Simulation summary

Compound & Symmetry & System & Functional & Substitution energy [eV] \\
\hline
AgIn$_3$P$_2$Se$_2$ & No. 115 & $\mathrm{Te_{P}}$ center, 1 out of 8 & PET-MAD-S 1.6 (machine-learned potential) & 0.21 \\